Calculated properties

formula	symmetry	method	mean atomic volume [Å^3/atom]
orthorhombic CaAl2HfO6	Pnnm, No. 58	r2SCAN	11.1